DFT results

| Crystal | Symmetry | Case | expt. | Functional | Result |
|---|---|---|---|---|---|
| Sn2SeTe | P4/mmm | on the lattice of Ge2SeTe | - | PBEsol | electronic DOS in a window of about ±0.2 eV centered on the Fermi energy 0.129 states/eV per atom |
| VGe$_3$ | Pm$\bar{3}$n | - | - | PBEsol | electronic DOS in a window of about ±0.2 eV centered on the Fermi energy 0.547 states/eV per atom; largest single-site spin moment (m$_{max}$) 1.305 μB |
| WVS4 | P-6m2 | - | - | PBE+D3(BJ) | electronic DOS in a window of about ±0.2 eV centered on the Fermi energy 0.295 states/eV per atom; near-E$_F$ spin polarization -38.75 %; largest single-site spin moment (m$_{max}$) 0.684 μB |
| NiSi | Pmmn | +0.75% biaxial strain in the (001) plane | - | PBE | electronic DOS in a window of about ±0.2 eV centered on the Fermi energy 0.296 states/eV per atom; ⟨v$_F$⟩ 5.738 10⁵ m/s; strain energy 1.203 meV atom⁻¹; ⟨σ$_∥$⟩ (tension positive) 2.256 GPa |
| CdHgO$_2$ | P4/mmm | +3% biaxial strain in the (001) plane | - | PBEsol | electronic DOS in a window of about ±0.2 eV centered on the Fermi energy 0.154 states/eV per atom; ⟨v$_F$⟩ 4.067 10⁵ m/s |
| ZnAu$_2$PbSn$_2$ | R3m | on the lattice of MgAu2PbSn2 | - | LDA | electronic DOS in a window of about ±0.2 eV centered on the Fermi energy 0.382 states/eV per atom |
| RbSr$_3$AsSe$_2$ | P4/mmm | -3% biaxial strain in the (001) plane, other dimensions held | - | revPBE | electronic DOS in a window of about ±0.2 eV centered on the Fermi energy 0.209 states/eV per atom |
| Hf$_2$Ti$_3$N$_5$ | I4/mmm | - | - | PBEsol | electronic DOS in a window of about ±0.2 eV centered on the Fermi energy 0.402 states/eV per atom |
| Ba2VNiO6 | P4/mmm | - | - | PBEsol | electronic DOS in a window of about ±0.2 eV centered on the Fermi energy 0.545 states/eV per atom; near-E$_F$ spin polarization -73.65 %; largest single-site spin moment (m$_{max}$) 1.029 μB |
| Mg$_2$PtZn | P4/mmm | - | - | PBEsol | electronic DOS in a window of about ±0.2 eV centered on the Fermi energy 0.291 states/eV per atom |
| CoFe | R$\bar{3}$m | - | Fe0.5Co0.5 (alloy): ordered moment 2.9 μB (for Fe, neutron diffraction) | r2SCAN | electronic DOS in a window of about ±0.2 eV centered on the Fermi energy 0.782 states/eV per atom; ⟨v$_F$⟩ 3.479 10⁵ m/s; near-E$_F$ spin polarization -67.36 %; largest single-site spin moment (m$_{max}$) 2.843 μB |
| HfMn | Pm$\bar{3}$m | - | - | AM05 | electronic DOS in a window of about ±0.2 eV centered on the Fermi energy 1.226 states/eV per atom; ⟨v$_F$⟩ 3.520 10⁵ m/s; near-E$_F$ spin polarization -63.11 %; largest single-site spin moment (m$_{max}$) 0.847 μB |
| CoVSe4 | Cmmm | at 7.5 GPa | - | LDA | electronic DOS in a window of about ±0.2 eV centered on the Fermi energy 0.703 states/eV per atom |
| VN | Fm$\bar{3}$m | - | - | PBEsol | electronic DOS in a window of about ±0.2 eV centered on the Fermi energy 0.795 states/eV per atom; ⟨v$_F$⟩ 4.557 10⁵ m/s |
| Fe$_3$TeO$_6$ | R3 | - | - | PBEsol | electronic DOS in a window of about ±0.2 eV centered on the Fermi energy 1.011 states/eV per atom; near-E$_F$ spin polarization -25.92 %; largest single-site spin moment (m$_{max}$) 3.682 μB |
| MoCu | R$\bar{3}$m | - | - | PBE | electronic DOS in a window of about ±0.2 eV centered on the Fermi energy 0.719 states/eV per atom; ⟨v$_F$⟩ 5.834 10⁵ m/s |